crystal; symmetry; system; theory; remark; result
AlB3N4; R3m; -; HSE06; -; volume per atom 6.9 Å³/atom
Pb₈S₅Se₃; P1̄, No. 2; neutral missing S atom (VS) (site 2 of 3), 32-atom supercell, elemental reference states; optB88-vdW; doubtful: it includes the strain energy of another functional's geometry; energy of formation 2.65 eV
CaCu₂Ga₃; P6/mmm, No. 191; neutral missing Ca atom (VCa), 36-atom supercell, elemental reference states; PET-OMat-S (machine-learned potential); -; energy of formation 2.69 eV
Ag2B2MnO6; R-3; -; PBEsol+DMFT; -; "maximum long-time d-shell magnetic moment in the paramagnetic phase 2.980 μ_B; max. d-shell μ_inst 3.160 μ_B"
Rh2Ni3; Immm; (001) surface, 19.2 Å film; PBEsol; -; net spin moment 0.53 μB/atom
Zr₃Ta₃Al₂C₄; P3m1, No. 156; substitutional Sn on the Al site (SnAl) (next to 6 Al, 3 Ta and 3 Zr), 1 out of 6; r2SCAN; -; "lattice parameter a 3.214 angstrom; unit-cell edge length c 19.43 angstrom; average nearest-neighbor distance at the 12-coordinate dopant site 3.102 angstrom; volumetric strain based on volume per atom 0.550 %"
Cd3Hg3S4Se2; P3m1; -; r2SCAN; -; calculated E_LUMO − E_HOMO 0.140 eV
(110) Ce₂Si₇ surface; Cmmm, No. 65; thickness t = 22.8 Å; PBEsol; -; vacuum work function 4.31 eV
Ag3In; P63/mmc; -; r2SCAN; doubtful; density of states within about 0.4 eV of the Fermi energy 0.308 states/eV per atom
Hf₂WIrO₈; Cmm2, No. 35; -; HSE06; -; density of states within about 0.4 eV of the Fermi energy 0.119 states/eV per atom
(100) MoCo₂Pt surface; I4̄m2, No. 119; thickness t = 5.5 Å; HSE06; -; "density of states within about 0.2 eV of the Fermi energy 0.322 states/eV per atom; spin polarization near EF -9.13 %; largest on-site spin moment 2.281 μ_B"
Sc6GeTe3S2; C2; -; r2SCAN+SOC; doubtful: it includes the strain energy of another functional's geometry; ΔE_mix vs. C2/m Sc₆GeS₅ and C2/m Sc₆GeTe₅ 53.39 meV atom⁻¹
Co2Se3; -; (0001) film, about 10 Å thick, with Mn for the outermost Co; r2SCAN; doubtful: a label or description may not fit the structure that was computed; largest on-site spin moment 3.296 μ_B
(101̄0) ScGaAl₂O₆ surface; P3̄m1, No. 164; thickness t = 5.4 Å; PBEsol; -; surface energy 1.09 J m-2
In6AlGa3P4As6; Pm; -; HSE06; -; volume per atom 25.1 Å³/atom
TiNi5Si; P4/mmm; neutral Si-on-Ti antisite, 28-atom cell; HSEsol; -; density of states within about 0.4 eV of the Fermi energy 0.170 states/eV per atom